Computed values

NiAl2In (P2/m), +2.4% biaxial strain in the (001) plane, other dimensions held
functional: PBE
average nearest-neighbor distance ⟨d_NN⟩: 2.655 Å
minimum distance from In to its nearest neighbors: 2.623 Å
longest In–neighbour distance in the first coordination sphere: 3.127 Å

orthorhombic WMo₃Te₈ (#25), uniaxially strained by +1% along [100], zero transverse strain
functional: rev-vdW-DF2
average nearest-neighbor distance ⟨d_NN⟩: 2.732 Å
minimum distance from Te to its nearest neighbors: 2.731 Å
longest Te–neighbour distance in the first coordination sphere: 2.741 Å